At the rev-vdW-DF2//r2SCAN+rVV10 level, tetrakis(ethylmethylamido)hafnium adsorbed on dried amorphous SiO2 with 1.4 × 10¹⁴ free OH/cm² and strained, exposed surface Si (1.45 nm² cell) (remark: not checked against measurements; one patch of a glass that a learned potential made; the slab has a lower form) shows an adsorption energy for molecular (undissociated) adsorption, negative if favorable of -3.34 eV.